{"formula": "Bi2Sc6SbSe3", "sg": "C2/m, monoclinic", "xc": "r²SCAN", "rigidity modulus [GPa]": 45.3, "Young's modulus [GPa]": 113, "negative ratio of transverse to axial strain": 0.25, "D_calc [g/cm³]": 6.21, "bulk modulus B [GPa]": 74.1, "AU": 0.72}
{"formula": "AlB2-type niobium diboride", "xc": "r²SCAN", "rigidity modulus [GPa]": 210, "Young's modulus [GPa]": 510, "negative ratio of transverse to axial strain": 0.21, "D_calc [g/cm³]": 6.87, "bulk modulus B [GPa]": 296, "AU": 0.27, "experiment": "Young's modulus 650 GPa (hexagonal), density 6.98 g/cm³ (hexagonal)"}
{"formula": "CuY2RbS4", "sg": "Cmcm, orthorhombic", "xc": "r²SCAN", "rigidity modulus [GPa]": 34.6, "Young's modulus [GPa]": 86.7, "negative ratio of transverse to axial strain": 0.25, "D_calc [g/cm³]": 4.04, "bulk modulus B [GPa]": 58.1, "AU": 0.26}
{"formula": "TiHf2N3", "sg": "I4/mmm, tetragonal", "xc": "r²SCAN", "rigidity modulus [GPa]": 168, "Young's modulus [GPa]": 418, "negative ratio of transverse to axial strain": 0.25, "D_calc [g/cm³]": 11.2, "bulk modulus B [GPa]": 275, "AU": 0.33}
{"formula": "AlGa2Pd4Sc", "sg": "R-3m, rhombohedral", "xc": "r²SCAN", "rigidity modulus [GPa]": 38.4, "Young's modulus [GPa]": 106, "negative ratio of transverse to axial strain": 0.38, "D_calc [g/cm³]": 8.72, "bulk modulus B [GPa]": 145, "AU": 1.2}
{"formula": "In3Pd2Ca3Ge", "sg": "P-62m, hexagonal", "xc": "r²SCAN", "rigidity modulus [GPa]": 30.6, "Young's modulus [GPa]": 78.6, "negative ratio of transverse to axial strain": 0.28, "D_calc [g/cm³]": 5.99, "bulk modulus B [GPa]": 60.0, "AU": 0.08}
{"formula": "RhMo3B3", "sg": "Cmcm, orthorhombic", "xc": "r²SCAN", "rigidity modulus [GPa]": 179, "Young's modulus [GPa]": 451, "negative ratio of transverse to axial strain": 0.26, "D_calc [g/cm³]": 9.22, "bulk modulus B [GPa]": 313, "AU": 0.17}
{"formula": "Y5AsSe4", "sg": "Immm, orthorhombic", "xc": "r²SCAN", "rigidity modulus [GPa]": 42.1, "Young's modulus [GPa]": 108, "negative ratio of transverse to axial strain": 0.28, "D_calc [g/cm³]": 5.77, "bulk modulus B [GPa]": 83.6, "AU": 2.3}